{"formula": "Ag4Au4Ga2Sb", "sg": "#12", "xc": "DFT (PBEsol)", "mean distance from Au to its 8 nearest neighbours [Å]": 2.841, "mean distance from Ag to its 8 nearest neighbours [Å]": 2.879}
{"formula": "F6LiRu", "sg": "#149", "case": "neutral F self-interstitial (F_i), simulation box of 24 atoms", "xc": "DFT (PBEsol)", "net spin moment of the cell [μB]": 8, "largest spin moment on one atom [μB]": 2.053}
{"formula": "MgRh2PdB", "sg": "P4/mmm", "xc": "DFT (PBEsol)", "density of states within about 0.4 eV of the Fermi level [states/eV per atom]": 0.766}
{"formula": "CrCuO3SSr2", "sg": "#129", "case": "(100) surface plane, thickness t = 5.8 Å", "xc": "hybrid DFT (HSE06)", "ionization potential [eV]": 3.80}